Calculated properties

crystal; space group; case; functional; remark; result
ZnSiO3; #12; N at the O position (N_O) (next to 2 Si and 1 Zn), sublattice concentration 1/18; B3LYP+D3(BJ)-ATM; doubtful; computed max. energy gap near EF 3.398 eV
HfSnSiGeO8; #35; -; DFT (PBEsol); -; incompressibility 234 GPa
PbCdTe2; #166; (11-20) surface plane, 4.4 Å thick layer; DFT (PBEsol); -; E_vac − E_VBM 4.92 eV
GeO2; -; (001)-oriented film, thickness ≈ 11 Å, Se substituted for the outermost O; r2SCAN meta-GGA; -; conduction band minimum below the vacuum level 5.01 eV
In2Ga2AlP5; #44; (010) surface plane, 4.0 Å thick layer; optB88-vdW; -; E_vac − E_VBM 5.43 eV
In4AlP3As2; R3m; (11-20) surface, 4.1 Å film; PET-OMat-S (machine-learned potential); -; surface energy per unit area 0.43 J m-2
CsBi2; #227; Cd at the Bi position (Cd_Bi), sublattice concentration 1/16; PET-MAD-S 1.6 (machine-learned potential); -; substitution energy E_sub 0.19 eV
Zr3HfO8; Pmm2; Nb substituting for Zr (site 1 of 2), 1 in 6; DFT (PBEsol); -; net magnetic moment of the simulation cell (spin only) 0.999 Bohr magnetons
GeSiC; #12; (010) surface plane, 6.9 Å thick layer; r2SCAN meta-GGA; doubtful: it includes the strain energy of another functional's geometry; surface energy per unit area 1.32 J m-2
MoB4; #71; (110) surface plane, 10.1 Å thick layer; DFT (PBEsol); -; surface energy per unit area 2.29 J m-2
Mg2CdZnS2O2; Pm; -; r2SCAN meta-GGA; -; S–neighbour distance averaged over the 4 closest atoms 2.428 Å
SnPtS2Se2; #12; 2D sheet, 2 monolayers; DFT (PBE); -; conduction band minimum below the vacuum level 4.95 eV
InGaSbAs; #160; (11-20) surface plane, 4.3 Å thick layer; DFT (PBE); -; computed band gap 1.31 eV
dreyerite (BiVO4); -; neutral vanadium vacancy (Vac_V), supercell size: 36 atoms; DFT (PBE); -; "computed max. energy gap near EF 1.472 eV; computed E_LUMO − E_HOMO 0.000 eV"
Mo3Co3SnGeSi2; Pm; -; DFT (PBEsol); -; atomic volume 14.4 Å3/atom
K2AlInTe4; #121; -; PBEsol+D3(BJ); -; "longitudinal wave velocity of the polycrystalline aggregate 3.115 km/s; polycrystalline transverse sound velocity 1.851 km/s; ΘD (elastic) 196.9 K"